crystal	system	theory	remark	result
an NbOI2-type monolayer of NbOBr2	at -1% biaxial strain, relaxed from a polar start	DFT (PBEsol)	not checked against measurements	absolute VBM position (referenced to the vacuum above) -5.682 eV; E_CBM w.r.t. the vacuum above the top surface -4.917 eV
SnSSe-on-ZrSe2 bilayer, AbC AbC stacked, with the SnSSe layer ordered Se-Sn-S upward	site order bottom to top, uppercase = anion, coherently strained layers	rev-vdW-DF2	not checked against measurements	absolute VBM position (referenced to the vacuum above) -6.089 eV; E_CBM w.r.t. the vacuum above the top surface -5.797 eV
single SnS2 sheet placed on a single polar sheet of CuBiP2S6	(√3×√3)R30° on (1×1), polar layer strained to fit, with SnS2 on its Cu-bearing face and its dipole pointing toward that face	rev-vdW-DF2	not checked against measurements	absolute VBM position (referenced to the vacuum above) -6.187 eV; E_CBM w.r.t. the vacuum above the top surface -5.435 eV
a bilayer of H-WSeTe (Se-W-Te from the bottom) on H-WSeTe (Te-W-Se from the bottom) in AbA BcB stacking	sites lettered from the bottom, anions in capitals	optB86b-vdW	not checked against measurements	absolute VBM position (referenced to the vacuum above) -4.328 eV; E_CBM w.r.t. the vacuum above the top surface -3.491 eV
a bilayer of PtSSe (Se-Pt-S from the bottom) on PtS2 in AbC AbC stacking	sites lettered from the bottom, anions in capitals, strained to a common lattice	rev-vdW-DF2	not checked against measurements	absolute VBM position (referenced to the vacuum above) -6.187 eV; E_CBM w.r.t. the vacuum above the top surface -5.411 eV
single-layer NbOCl2 with the NbOI2-type structure	εxx = εyy = -1%, geometry optimized from a polar structure	DFT (PBEsol)	not checked against measurements	absolute VBM position (referenced to the vacuum above) -5.923 eV; E_CBM w.r.t. the vacuum above the top surface -5.233 eV
monolayer AlInS3 in the α-In2Se3 structure with atomic sequence S–Al–S–In–S from bottom to top	relaxed from polar initial positions, fourfold metal on the lower side, sixfold on the upper	DFT-LDA	not checked against measurements; another form is lower than the polar one	absolute VBM position (referenced to the vacuum above) -6.962 eV; E_CBM w.r.t. the vacuum above the top surface -5.479 eV
bilayer of GaSe-type GaInS2 (S-Ga-In-S from the bottom) on GaSe in AbbA CaaC stacking	site order bottom to top, uppercase = anion, coherently strained layers	HSE06 on r2SCAN+rVV10 geometries	not checked against measurements	energy of the top of the valence band measured from the vacuum level on the upper side, at 0.14 of the distance from Γ to K -6.566 eV; projected weight of the highest-energy valence band state on layer 1 from the bottom 72 %; projected weight of the highest-energy valence band state on layer 2 from the bottom 28 %; E_CBM(Γ) − E_vac (top side) -4.305 eV; layer 1 character of the conduction-band minimum (bottom layer = 1) 10 %; layer 2 character of the conduction-band minimum (bottom layer = 1) 90 %